First-principles data

Q: What does SevenNet-0 (machine-learned potential) give for GaCu₂Zr (Fm3̄m) (uniaxial [111] strain of -0.75%)?
A: The strain energy Es is -0.001 meV atom⁻¹ and the tension-positive uniaxial stress is 0.005 GPa.

Task: estimate the PET-MAD-S 1.6 (machine-learned potential) result for ordered In₀.₇₅Ga₀.₂₅Te₀.₂₅S₀.₇₅ (Pm) (+1.5% equibiaxial strain in (001), other strain components zero).
Answer: strain energy Es 1.956 meV atom⁻¹ and direction-averaged in-plane stress σip (positive for tension) 0.769 GPa

Q: What does r2SCAN meta-GGA give for ordered Ga₀.₂₅Al₀.₇₅As₀.₂₅Sb₀.₇₅ (R3m) (uniaxial [11̄00] strain of +1.5%)?
A: The strain energy Es is 1.766 meV atom⁻¹ and the tension-positive uniaxial stress is 1.367 GPa.

Task: estimate the DFT-LDA result for RbSc2Cl7 (Cmmm) (-3% biaxial strain in the (001) plane).
Answer: strain energy Es 18.05 meV atom⁻¹ and direction-averaged in-plane stress σip (positive for tension) -4.218 GPa